{"compound": "La2Zn3GaAl4", "space_group": "#115", "method": "r²SCAN", "ε″ (interband, 3 eV)": 19, "ε″ (interband, 5 eV)": 7.9}
{"compound": "Mg5ZnGa", "space_group": "#123", "method": "r²SCAN", "ε″ (interband, 0.5 eV)": 76, "ε″ (interband, 0.75 eV)": 39, "ε″ (interband, 1 eV)": 26, "ε″ (interband, 1.25 eV)": 36, "ε″ (interband, 1.5 eV)": 34, "ε″ (interband, 2 eV)": 17}
{"compound": "Bi3P", "space_group": "R3m", "method": "r2SCAN+rVV10", "ε″ (interband, 0.5 eV)": 89, "ε″ (interband, 0.75 eV)": 63, "ε″ (interband, 1 eV)": 56, "ε″ (interband, 1.25 eV)": 57, "ε″ (interband, 1.5 eV)": 54, "ε″ (interband, 2 eV)": 45}
{"compound": "Y4Ni3Ge", "space_group": "Pmm2", "method": "r²SCAN", "ε″ (interband, 3 eV)": 10, "ε″ (interband, 5 eV)": 6.2}
{"compound": "ordered Mg0.5Zn0.5Pd2", "space_group": "#12", "method": "r²SCAN", "ε″ (interband, 0.5 eV)": 27, "ε″ (interband, 0.75 eV)": 13, "ε″ (interband, 1 eV)": 16, "ε″ (interband, 1.25 eV)": 18, "ε″ (interband, 1.5 eV)": 18, "ε″ (interband, 2 eV)": 13}
{"compound": "Hf8MnCo2", "space_group": "#12", "method": "r²SCAN", "ε″ (interband, 0.5 eV)": 54, "ε″ (interband, 0.75 eV)": 34, "ε″ (interband, 1 eV)": 25, "ε″ (interband, 1.25 eV)": 25, "ε″ (interband, 1.5 eV)": 25, "ε″ (interband, 2 eV)": 26}
{"compound": "Fe5Co3", "space_group": "#166", "method": "r²SCAN", "ε″ (interband, 3 eV)": 17, "ε″ (interband, 5 eV)": 5.1}
{"compound": "RhPd2PtGa2", "space_group": "#26", "method": "r²SCAN", "ε″ (interband, 0.5 eV)": 78, "ε″ (interband, 0.75 eV)": 57, "ε″ (interband, 1 eV)": 47, "ε″ (interband, 1.25 eV)": 36, "ε″ (interband, 1.5 eV)": 31, "ε″ (interband, 2 eV)": 22}
{"compound": "Mg4Ag2Au", "space_group": "#166", "method": "r²SCAN", "ε″ (interband, 0.5 eV)": 57, "ε″ (interband, 0.75 eV)": 55, "ε″ (interband, 1 eV)": 66, "ε″ (interband, 1.25 eV)": 38, "ε″ (interband, 1.5 eV)": 25, "ε″ (interband, 2 eV)": 16}
{"compound": "Ag8InSn2", "space_group": "#12", "method": "r²SCAN", "ε″ (interband, 0.5 eV)": 87, "ε″ (interband, 0.75 eV)": 69, "ε″ (interband, 1 eV)": 48, "ε″ (interband, 1.25 eV)": 33, "ε″ (interband, 1.5 eV)": 24, "ε″ (interband, 2 eV)": 18}
{"compound": "Sc2ZnSe", "space_group": "Cmcm", "method": "r²SCAN", "ε″ (interband, 3 eV)": 5.8, "ε″ (interband, 5 eV)": 6.1}
{"compound": "Ba2NiRhBi4", "space_group": "#38", "method": "r2SCAN+rVV10", "ε″ (interband, 0.5 eV)": 49, "ε″ (interband, 0.75 eV)": 36, "ε″ (interband, 1 eV)": 32, "ε″ (interband, 1.25 eV)": 21, "ε″ (interband, 1.5 eV)": 18, "ε″ (interband, 2 eV)": 14}
{"compound": "Zr2Rh5In", "space_group": "#55", "method": "r²SCAN", "ε″ (interband, 3 eV)": 26, "ε″ (interband, 5 eV)": 9.7}
{"compound": "Ta2PtTe6", "space_group": "C2/m", "method": "r2SCAN+rVV10", "ε″ (interband, 0.5 eV)": 6.1, "ε″ (interband, 0.75 eV)": 7.4, "ε″ (interband, 1 eV)": 10, "ε″ (interband, 1.25 eV)": 14, "ε″ (interband, 1.5 eV)": 11, "ε″ (interband, 2 eV)": 11}
{"compound": "La2CuGa3", "space_group": "#69", "method": "r²SCAN", "ε″ (interband, 3 eV)": 9.4, "ε″ (interband, 5 eV)": 9.2}
{"compound": "Ru2AlSb", "space_group": "Fm-3m", "method": "r²SCAN", "ε″ (interband, 0.5 eV)": 70, "ε″ (interband, 0.75 eV)": 26, "ε″ (interband, 1 eV)": 20, "ε″ (interband, 1.25 eV)": 19, "ε″ (interband, 1.5 eV)": 16, "ε″ (interband, 2 eV)": 15}
{"compound": "Sr2Ca2Pd3", "space_group": "#12", "method": "r²SCAN", "ε″ (interband, 3 eV)": 5.6, "ε″ (interband, 5 eV)": 3.5}
{"compound": "Hf3NbC4", "space_group": "#166", "method": "r²SCAN", "ε″ (interband, 3 eV)": 12, "ε″ (interband, 5 eV)": 11}
{"compound": "GdTl3", "space_group": "#221", "method": "r²SCAN", "ε″ (interband, 0.5 eV)": 124, "ε″ (interband, 0.75 eV)": 55, "ε″ (interband, 1 eV)": 41, "ε″ (interband, 1.25 eV)": 35, "ε″ (interband, 1.5 eV)": 28, "ε″ (interband, 2 eV)": 18}
{"compound": "PtGa2Al", "space_group": "#63", "method": "r²SCAN", "ε″ (interband, 0.5 eV)": 27, "ε″ (interband, 0.75 eV)": 28, "ε″ (interband, 1 eV)": 28, "ε″ (interband, 1.25 eV)": 23, "ε″ (interband, 1.5 eV)": 24, "ε″ (interband, 2 eV)": 28}
{"compound": "Nb5W4", "space_group": "#139", "method": "r²SCAN", "ε″ (interband, 3 eV)": 21, "ε″ (interband, 5 eV)": 25}
{"compound": "TiNb5C5", "space_group": "#12", "method": "r²SCAN", "ε″ (interband, 3 eV)": 14, "ε″ (interband, 5 eV)": 12}
{"compound": "Hf2BCl2", "space_group": "#166", "method": "r2SCAN+rVV10", "ε″ (interband, 0.5 eV)": 0.00, "ε″ (interband, 0.75 eV)": 0.00, "ε″ (interband, 1 eV)": 0.04, "ε″ (interband, 1.25 eV)": 0.63, "ε″ (interband, 1.5 eV)": 3.1, "ε″ (interband, 2 eV)": 4.2}
{"compound": "Hf2Pt", "space_group": "I4/mmm", "method": "r²SCAN", "ε″ (interband, 0.5 eV)": 33, "ε″ (interband, 0.75 eV)": 30, "ε″ (interband, 1 eV)": 24, "ε″ (interband, 1.25 eV)": 26, "ε″ (interband, 1.5 eV)": 25, "ε″ (interband, 2 eV)": 26}